With HSE06@PBE, we obtain for TaNbO5 in #107 a calculated smallest direct gap of 3.176 eV.
With GW (G0W0@PBE), we obtain for HfPtS4 in #10 (remark: doubtful: the step to a band edge, which was taken from another method's bands, may not hold here) a calculated smallest direct gap of 1.515 eV.
Calculations on WGeSiO6 in #3 (-0.8% biaxial strain in the (010) plane) with GGA-PBE yield a calculated smallest direct gap of 2.861 eV.
With HSE06+D3(BJ)-ATM, we obtain for ordered In0.75Ga0.25N in #160 a calculated smallest direct gap of 0.815 eV.
Calculations on GeSb2Se4 in R3m with GGA-PBE yield a calculated smallest direct gap of 0.428 eV.
Calculations on Cs2AgSbBr6 double perovskite (-3% biaxial strain in the (001) plane, other dimensions held) with HSE06@PBE yield a calculated smallest direct gap of 2.646 eV.
When CaTiO3 (orthorhombic perovskite, Pnma) is measured, the smallest direct gap is 3.5 eV (Gamma-Gamma, approximate). Calculations on CaTiO3 in Amm2 with GW (G0W0@PBE) yield a calculated smallest direct gap of 4.762 eV.
With HSE06@PBE, we obtain for Na2Bi2SO3 in Imm2 a calculated smallest direct gap of 2.225 eV.
In the lab, ScN (rock-salt, Fm-3m) shows a smallest direct gap of 2.1 eV. With HSE, we obtain for ScN in P-6m2 a calculated smallest direct gap of 0.922 eV.
With HSE06@PBE, we obtain for InGa2AlO6 in #8 a calculated smallest direct gap of 3.318 eV.
Calculations on a two-dimensional crystal of GaSbSe2Te (+1.5% biaxial strain in its plane) with HSE06@PBE yield a calculated smallest direct gap of 1.203 eV.
Calculations on Mg2CrMoO8 in #38 (-0.75% uniaxial strain along [100]) with HSE (remark: doubtful: the run may have ended in a false, metastable or unconverged electronic or spin state) yield a calculated smallest direct gap of 3.897 eV.
Experiment gives unstrained Mg3As2 (cubic, Ia-3) a band gap of 2.6 eV. With PBE0, we obtain for Mg3As2 in #224 (+2.4% biaxial strain in the (001) plane) a calculated smallest direct gap of 1.966 eV.
With GW (G0W0@LDA), we obtain for tetragonal PbTiO3 a calculated smallest direct gap of 4.362 eV.
Experiment gives unstrained Bi2Se3 (tetradymite, R-3m) a band gap of 0.27 eV (298 K). With HSEsol, we obtain for Bi2Se3 in #62 (-4.5% biaxial strain in the (010) plane, other dimensions held) a calculated smallest direct gap of 1.071 eV.
Measurements on HfO2 (phase not stated) find a smallest direct gap of 5.9 eV. Calculations on cubic HfO2 in #225 with GW (G0W0@PBE) yield a calculated smallest direct gap of 5.431 eV.
With HSE06@PBE, we obtain for a two-dimensional crystal of GeSe (+2.4% uniaxial strain along a shortest lattice vector, other dimensions held) a calculated smallest direct gap of 1.348 eV.
With HSE, we obtain for CdSnPBi in #160 a calculated smallest direct gap of 0.253 eV.
Experiment gives ZnS (8H, P63mc) at ambient pressure a band gap of 3.83 eV. With HSE06@PBE, we obtain for 8H-ZnS in #186 (at 6 GPa) a calculated smallest direct gap of 3.771 eV.
With HSE06@PBE, we obtain for Hf2ZrO6 in #71 a calculated smallest direct gap of 5.460 eV.
With r2SCAN+rVV10, we obtain for HgSeWO6 in #113 a calculated smallest direct gap of 2.679 eV.
With mBJ, we obtain for Mg2Zn4SSe5 in #156 (+1.6% biaxial strain in the (0001) plane) a calculated smallest direct gap of 2.914 eV.
Calculations on ScGaO3 in #194 with GW (G0W0@PBE) yield a calculated smallest direct gap of 4.833 eV.
In the lab, unstrained ZnO (zinc blende, F-43m) shows a band gap of 3.27 eV. Calculations on ZnO in F-43m (+1.5% uniaxial strain along [111]) with WC yield a calculated smallest direct gap of 0.574 eV.